According to binary-encounter-Bethe (BEB) theory on Hartree-Fock orbitals with an ωB97M-V threshold, gaseous NbF4(NEtMe) (name: (ethylmethylamido)tetrafluoroniobium) (remark: not checked against measurements) has an electron-impact ionisation rate coefficient for Maxwellian electrons at kT = 2 eV of 1.3e-16 m³/s, an electron-impact ionisation rate coefficient for Maxwellian electrons at kT = 3 eV of 1.3e-15 m³/s, an electron-impact ionisation rate coefficient for Maxwellian electrons at kT = 5 eV of 1.1e-14 m³/s and an electron-impact ionisation rate coefficient for Maxwellian electrons at kT = 10 eV of 7.6e-14 m³/s. According to r²SCAN ΔSCF on r²SCAN+rVV10 geometries, a C atom (bonded to H and 2 C; C-C 1.38 to 1.42 Å) of intact adsorbed HfCp(NMe2)3 on clean β-Si3N4(0001) slab (adsorption density 0.67 nm⁻²) (remark: its lab check passed, but had no case like this; the surface is metastable, as it has a lower form; partly dissociated, with a bond stretched by over 18%; at best metastable, as a reacted form is lower; less sure, as electrons probably drifted into a level that the hole pulls down) has a C 1s binding energy (referenced to the vacuum level of the adsorbate-free surface, calibrated to one measured line) of 290.41 eV. According to r²SCAN+rVV10, anion-site Se-doped (4.17%) layered hexagonal Zn0.67Mg0.33O, constrained flat (unstressed, disorder represented by a single Zn32Mg16O46Se2 quasirandom cell) (remark: not checked against measurements) has a total energy difference with respect to the wurtzite phase of 77.7 meV per formula unit. According to DFT (r2SCAN), an O atom (bonded to 3 In and 1 Ga; 2.98 Å from the defect) at interstitial H (charge +1; as a hydroxyl; nearest metals Zn at 2.5 Å, In at 2.7 Å, In at 2.8 Å, In at 2.8 Å and In at 3.4 Å) in a-In–Ga–Zn–O with cation ratio In:Ga:Zn = 10:1:1 (remark: such values missed their lab check; a learned potential made the glass) has a ¹⁷O quadrupole coupling constant (C_Q) of -2.42 MHz and an asymmetry parameter of the nuclear quadrupole interaction of 0.55. According to harmonic transition-state theory on optB88-vdW//rev-vdW-DF2, the RuCl2(CO)3 + AlH2 → RuCl(CO)3 + AlH2Cl reaction with all species adsorbed on Al/Ru-terminated RuAl(110) (remark: the same calculation in rev-vdW-DF2 missed its lab check on barriers) has a log₁₀(k_1/s⁻¹), forward step, per site with θ = 1 for each adsorbed reactant, T = 200 °C of 5.4, a log₁₀(k_1/s⁻¹), forward step, per site with θ = 1 for each adsorbed reactant, T = 300 °C of 6.8, a log₁₀(k_1/s⁻¹), forward step, per site with θ = 1 for each adsorbed reactant, T = 400 °C of 7.8 and a log10(k_rev/s⁻¹) at 300 °C, per site at unit coverages of -5.8. At the harmonic transition-state theory on r²SCAN+rVV10//rev-vdW-DF2 level, the reaction Ru(EtCp)(dmpd)* + O* → Ru(cyclo[C(CH2CH3)CCHCHCH])(dmpd)* + OH* on Ru(10-15) (dmpd: 2,4-dimethylpentadienyl) (remark: the same calculation in rev-vdW-DF2 missed its lab check on barriers; the barrier may be far too high, as the path may not begin at the reactant's lowest pose) shows a log₁₀(k_1/s⁻¹), forward step, per site with θ = 1 for each adsorbed reactant, T = 200 °C of -2.0 and a log₁₀(k_1/s⁻¹), forward step, per site with θ = 1 for each adsorbed reactant, T = 300 °C of 0.6. According to DFT (r2SCAN), Zn on Ga's site next to interstitial Li in wurtzite GaN [P63mc] (charge 0) (remark: such values missed their lab check, which had only other elements) has an average initial-state Ga 2p core-level shift (CLS, binding-energy scale) from pristine bulk for 2 atoms in the shell 2.7 Å from the defect center, lower in value of the shell's 2 environments of 0.12 eV, an initial-state Ga 2p core-level binding energy shift relative to the pristine crystal, averaged over 2 atoms at 2.7 Å from the defect center (higher value of 2 inequivalent site types at that distance) of 0.18 eV, an initial-state Ga 2p core-level shift ΔE_B with respect to the perfect crystal for the atom at 3.6 Å from the defect centre of 0.23 eV, an initial-state Ga 2p core-level shift ΔE_B with respect to the perfect crystal for the atom at 4.0 Å from the defect centre of -0.18 eV and an initial-state Ga 2p core-level shift ΔE_B with respect to the perfect crystal for the atom at 4.1 Å from the defect centre of -0.17 eV. At the PBEsol on r²SCAN geometries level, interstitial Cl (1.5 Å into the orthorhombic Hf0.5Zr0.5O2 from the electrode's outer plane that the polarization points towards; nearest its centre are Cl at 0.0 Å, Ti at 2.4 Å and Ti at 2.5 Å) in a stack of o-Hf0.5Zr0.5O2 layer with TiN(111) contacts on both sides and a surplus of 5.6 O atoms per nm² (remark: atoms' shifts narrowly missed their lab check; one small model of the interface; the oxide has a head-to-head domain wall; includes a wider rearrangement of the stack; atoms move off their sites) shows a defect-induced initial-state O 1s binding-energy shift averaged over 2 atoms 2.9 Å from the defect center of 0.07 eV, an initial-state contribution to the defect-induced O 1s binding-energy shift ΔE_B of an individual atom 3.0 Å from the defect center (algebraically lower of 2 distinct shifts at that distance) of -0.03 eV, a defect-induced initial-state O 1s binding-energy shift for one atom 3.0 Å from the defect center (higher-valued of 2 site types at that distance) of 0.10 eV, a defect-induced N 1s core-level binding energy shift (initial-state approximation, mean of 2 atoms at 3.1 Å from the defect centre, lower-valued of 2 groups there) of -0.02 eV, a defect-induced initial-state N 1s binding-energy shift for one atom 3.1 Å from the defect center (higher-valued of 2 site types at that distance) of 0.04 eV and a defect-induced initial-state O 1s binding-energy shift averaged over 2 atoms 3.2 Å from the defect center of 0.08 eV. At the rev-vdW-DF2 level, an ordered monolayer of the amine C10H6F17N (R-NH2 → RNH2*, R = 1H,1H,2H,2H-perfluorodecyl) on bare CoSi2(111), ending in a Si-Co-Si trilayer (molecules packed at 2.34 per nm², 2 to a cell) (remark: this kind of calculation missed its lab check) shows a molecular layer thickness, taken as the vertical distance from the uncoated surface's top atom to the layer's top atom, H not counted of 10.6 Å. At the DFT (r2SCAN) level, the 16 O atoms (those within 4 Å of the defect) at an O vacancy with one H 2.0 Å away (charge -1; as H on metal; the missing O was bonded to 3 In and 1 Ga; the metals nearest to the vacant site are Ga at 1.8 Å, In at 1.8 Å, In at 2.2 Å, In at 2.4 Å and Ga at 3.8 Å) in a-In–Ga–Zn–O with cation ratio In:Ga:Zn = 3:2:1 (remark: not checked against measurements; a learned potential made the glass; it may ionize in a larger cell; metals trap two of the electrons, and in HSE06 such forms are almost never as stable as charge +1; without the cell's charged background, about 0.2 eV higher per unit of positive charge) shows an average initial-state O 1s BE shift vs. the same atoms in the defect-free cell of -0.09 eV. At the HSE06 on r²SCAN geometries level, an O atom (bonded to 1 Ga and 2 Zn; to 2 Ga and 2 Zn without the defect; 2.58 Å from the defect) at an O vacancy (charge +2; the missing O was bonded to 1 In, 2 Ga and 1 Zn; nearest metals In at 1.9 Å, Ga at 2.2 Å, Zn at 2.2 Å, Ga at 2.3 Å and Zn at 2.9 Å) in a-In–Ga–Zn–O with cation ratio In:Ga:Zn = 2:1:1 (remark: such values missed their lab check; a learned potential made the glass) shows a ¹⁷O quadrupole coupling constant (C_Q) of 2.81 MHz. At the RPBE ΔSCF on r²SCAN+rVV10 geometries level, a surface Cu atom (bonded to 8 Cu, and to Si of the adsorbate; level with the adsorbate-free surface's top heavy atom) beside reacted SiH2I2 (split into SiH2 (on Cu) and 2 × I (on Cu)) on pristine copper (100) substrate (adsorption density 0.99 nm⁻²) (remark: its lab check passed, but had no case like this; other products may be lower) shows a Cu 2p3/2 BE (vs. E_F, one-point calibration to experiment) of 932.85 eV and a XPS chemical shift of Cu 2p3/2 from the substrate component of 0.04 eV. According to DFT (r2SCAN), V_Ga near the interface of Si3N4 on the polar faces of Al0.25Ga0.75N (3.9-Å depth in Al0.25Ga0.75N relative to interface 2, (000-1) (N-polar) Al0.25Ga0.75N face adjoining Si3N4, bonded to 4 N atoms) (remark: one site in one model; the defect moves or rebonds away from this site; not converged with the cell's size; the same calculation in HSE06 missed its lab check) has a thermodynamic charge transition level ε(-2/-3) referenced to the Al0.25Ga0.75N valence band maximum of 2.11 eV. According to HSE06 on r²SCAN geometries, heavily Mg-doped InAlP2 (P-4m2) with 6.25% substitution on the Al sublattice (6.8×10²⁰ cm⁻³) (chemically ordered alloy, periodic neutral impurities, r2SCAN lattice of the undoped host, spin-orbit coupling neglected) (remark: this method missed its lab check) has a c-axis optical mass m*_opt (undoped host, rigid bands, same hole concentration) of 0.710 m_e and a m*_opt ⊥ c (rigid-band model of the undoped host at the same hole density) of 0.606 m_e. According to binary-encounter-Bethe (BEB) theory on G0W0 levels//ωB97X-D3(BJ), gaseous IBr (name: iodine monobromide) (remark: this method missed its lab check) has a maximum total electron-impact ionization cross section of 9.73 Å². According to PBEsol on r²SCAN+rVV10 geometries, a short-circuited capacitor of tetragonal P4mm PbZr0.5Ti0.5O3(001) with TiC(001) electrodes (16 cation planes thick, ending in (Zr,Ti)O2 below and PbO above, ordered alloy, rock-salt TiC strained to fit the film, abrupt single-domain model) (remark: not checked against measurements; the electrode is strained by up to 7.7%) has a [E(P↑) − E(P↓)]/A of 0.43 J m⁻². According to PW6B95-D3(BJ)//ωB97X-D3(BJ), the oxidative addition Mo(CH2CHCHCH2)2(g) + SiH2Cl2(g) → Mo(CH2CHCHCH2)2(SiH2Cl)Cl(g) (remark: the same calculation in ωB97M-V missed its lab check on activation energies; a lower saddle may exist) has a Δ‡H at 298 K (triplet PES, referenced to separated reactants) of -12.9 kJ/mol. According to binary-encounter-Bethe (BEB) theory on G0W0 levels//ωB97X-D3(BJ), gaseous Rh(CO)(NO) (name: carbonyl(nitrosyl)rhodium) (remark: not checked against measurements) has an electron-impact TICS at 70 eV of 12.9 Å², an electron-impact TICS at 100 eV of 12.9 Å², an electron-impact TICS at 200 eV of 10.9 Å², an electron-impact TICS at 500 eV of 6.71 Å² and an electron-impact TICS at 1000 eV of 4.15 Å². According to DD-PBE0 on HSE06 geometries, Ti on Hf's site next to interstitial Li in monoclinic HfO2 [P21/c] (charge 0, spin 1/2, about C1 symmetry, nucleus: O with 1 Ti at 2.12 Å and 3 Hf at 2.13 to 2.22 Å, 2.12 Å from the atom with the most spin) has a ¹⁷O hyperfine coupling (A_xx + A_yy + A_zz)/3 of 1.86 MHz, an anisotropic ¹⁷O hyperfine coupling constant b (A∥ = a + 2b) of -1.84 MHz, a quadrupolar coupling constant χ of oxygen-17 of 0.83 MHz and an atomic spin population (Voronoi partitioning) of 0.014 electrons. According to DFT (r2SCAN), a complex of bismuth on a lattice site and sulfur on a lattice site in Si (lowest formation energy configuration for each q) has a relaxation volume in charge state +1 with the Fermi level at the valence band maximum of 13.7 Å³, a V_rel (q = +1, E_F = CBM) of 10.8 Å³, a biaxial strain coefficient of the formation energy ((001) plane, tensile strain positive) in charge state +1, Fermi energy at the valence-band maximum of -105 meV/%, a strain sensitivity of the defect formation energy under [110] uniaxial tensile stress, signed minimum over orientations (q = +1, Fermi level at VBM) of -94 meV/% and a formation energy change per unit tensile strain under [110] uniaxial stress, highest value over orientations, q = +1, E_F at the valence band maximum of -4 meV/%. At the HSE06 on r²SCAN geometries level, an In atom (bonded to 6 O; 3.88 Å from the defect) at an O vacancy (charge 0; the missing O was bonded to 2 In and 2 Ga; nearest metals Ga at 1.7 Å, In at 2.3 Å, Ga at 2.4 Å, In at 2.5 Å and Ga at 3.5 Å) in amorphous In-Ga oxide (In:Ga = 3:1) (remark: such values missed their lab check, which had only other elements; a learned potential made the glass; the structure isn't a minimum in HSE06; it may ionize in a larger cell) shows a QCC C_Q for In-115 of -272 MHz. At the DFT (r2SCAN) level, a Zn atom (bonded to 4 O; 3.10 Å from the defect) at interstitial H (charge +1; as a hydroxyl; nearest metals In at 2.6 Å, In at 2.6 Å, In at 2.8 Å, Zn at 2.9 Å and Zn at 3.1 Å) in amorphous In-Zn mixed oxide with a molar In-to-Zn ratio of 1:1 (remark: not checked against measurements; a learned potential made the glass; without the cell's charged background, about 0.2 eV higher per unit of positive charge; with the core hole its sign may differ) shows a Zn 1s binding energy shift in the initial-state approximation, relative to the Zn mean in the pristine film of 0.04 eV and an initial-state Zn 1s core-level shift (CLS) from the same atom's binding energy in the pristine structure of -0.08 eV. At the r²SCAN+rVV10 level, the reaction PH3(g) → PH2* + H* (dissociative adsorption; PH2 goes to the Ga atom and H to the As atom) at two bonded surface atoms (bare Ga and bare As) on clean (111)A surface of GaAs with 2×2 reconstruction (1.66 nm² supercell) shows a ZPE(TS) − ZPE(adsorbed state) of -0.11 eV, a zero-point correction to E_TS, with the separated reactants as the zero of energy of -0.04 eV, a ZPE shift of the initial-state adsorption energy (before reaction) of 0.07 eV and a change in zero-point energy from the separated reactants to the product of 0.02 eV. At the DFT (r2SCAN) level, Zn2SnO4 (P4122) containing 7.7×10²⁰ cm⁻³ substitutional Ti on Sn sites (6.25% site fraction) (periodic array of neutral dopants, at the undoped r2SCAN lattice, site symmetry 2) (remark: not checked against measurements) shows a mean bond distance between the titanium atom and its first neighbours of 2.001 Å, a shortest nearest-neighbour bond length at the titanium atom of 1.877 Å, a maximum Ti–ligand bond length of 2.130 Å, an off-centre displacement of titanium of 0.10 Å and an avg. NN bond length of the replaced host atom (undoped) of 2.076 Å.